Hf5NbC6 (P-3m1), neutral C monovacancy (site 1 of 3), 48-atom cell, from the pure elements by r2SCAN+rVV10 -> formation energy 2.00 eV